Simulation summary

- C (space group Fd-3m), interstitial Zn, charge +2, no free-carrier scattering, 1e20 defects/cm³: r²SCAN + T-matrix and Boltzmann transport (remark: this method missed its lab check on dopants that give free carriers) average phonon-defect scattering rate at 4 THz 720 ns⁻¹, average phonon-defect scattering rate at 6 THz 120 ns⁻¹, average phonon-defect scattering rate at 8 THz 70 ns⁻¹, average phonon-defect scattering rate at 12 THz 200 ns⁻¹, average phonon-defect scattering rate at 16 THz 290 ns⁻¹, average phonon-defect scattering rate at 24 THz 200 ns⁻¹
- interstitial H in amorphous InGaZnO4 (cooled at 270 K/ps): HISS (remark: a learned potential made the glass; the activation energy is too high, to judge by measurements) σ(E_m) for long-range migration from the deepest site, over samples, q = +1 0.16 eV
- a-SiO2 (4.1 OH/nm²), reaction [C2H3O2]* + Ru(dmpd)2 → dmpd* + [C2H3O2]Ru(dmpd) (Ru(dmpd)2 = bis(2,4-dimethylpentadienyl)ruthenium) at a full inhibitor layer of acetic acid (bound by AcOH + OH* → C2H3O2* + H2O; 3.4 per nm²), less one molecule per cell,, A = 1.45 nm² per cell: rev-vdW-DF2//r²SCAN+rVV10 (remark: not checked against measurements; a spectator ligand has slipped on or left its metal; one patch of a glass that a learned potential made; the slab has a lower form) reaction energy with the products still adsorbed, referenced to the separated reactants 0.67 eV
- gas-phase dissociative electron attachment e⁻ + SiMe2Br2 → SiMe2Br⁻ + Br: PBE0-D3(BJ)//ωB97X-D3(BJ) (remark: not checked against measurements) thermodynamic threshold energy at 0 K 2.57 eV
- perovskite-type SrZrO3, Pnma phase, no external stress, a ≤ b ≤ c in pseudocubic notation: DFT (PBEsol) unit-cell dimension a 4.082 Å, b-axis lattice constant 4.093 Å, c-axis lattice constant 4.093 Å, volume per formula unit 68.39 Å^3
- AlN(0001), with NH2 on three in four of the top Al atoms and NH3 on the rest, full inhibitor layer of butylphosphonic acid (bound by BuPO3H2 → PC4H10O3* + H*), 1.00 nm² cell, 4.0 molecules per nm²: r²SCAN+rVV10 (remark: the polar slab has an unscreened field; this layer may not form) maximum opening diameter after the weakest-bound molecule is lost 3.4 Å
- gas-phase reaction SiMe2(NMe2)2 + NH3 → SiMe(NH2)(NMe2)2 + CH4: r²SCAN-D4//PBE0-D3(BJ) reaction enthalpy at 298 K -67.6 kJ/mol
- amorphous Al2O3 with a surface OH density of 7.2 nm⁻², cell's unreacted O-H bonds (7, held in place) around the step O-H* + SiMe3(NMe2) → O-SiMe3* + HNMe2, in-plane cell area of 1.1 nm²: PBEsol Born charges (remark: not checked against measurements; one small patch, and a learned potential made the glass; rough, from few k-points) total IR intensity of their stretching modes before the reaction step (electric field normal to the surface) 268 km/mol